a missing Si atom close to the SiO2/Si(111) heterointerface (Si side of interface 2, depth 3.8 Å, site with 4 Si neighbors, EF = E_VBM of Si, Si reference) was studied in HISS (remark: one site in one model; a nearby site is lower; a lower state of another sort isn't counted; includes a wider rearrangement of the stack; the defect moves or rebonds away from this site; not checked against measurements), where its ΔHf (q = 0) equals 3.98 eV.
Within r2SCAN with HSE06 band edges, substitutional bismuth on the aluminum site in ordered In0.25Al0.75P (P-43m) (ordered alloy, chemical potentials referenced to the elemental phases) (remark: not checked against measurements) is found to have an E_form (EF at midgap) of 3.12 eV and an equilibrium charge state for a mid-gap Fermi level of 0.00 e.
Within DFT-r2SCAN, F on N's site with added H near the interface of Si3N4 on the polar faces of GaN (1.2 Å deep in GaN, interface 1, Ga-face (0001) GaN/Si3N4) (remark: one site in one model; not checked against measurements) is found to have a binding energy (bound if positive) versus interstitial H at a depth of 4.9 Å in GaN, Fermi energy at the CBM of GaN of 1.39 eV.
A C atom (bonded to 3 H and Si; one of 2 alike) of intact adsorbed SiMe2(OMe)2 on clean Cu(111) surface (adsorbed at an areal density of 1.14/nm²) was studied in r2SCAN+rVV10, where its smallest bond length d(C–H) equals 1.09 Å, its distance from C to its farthest bonded H neighbor equals 1.10 Å, its interatomic distance between bonded C and Si atoms equals 1.85 Å and its height along the surface normal, measured from the adsorbate-free slab's topmost heavy atom equals 3.6 Å.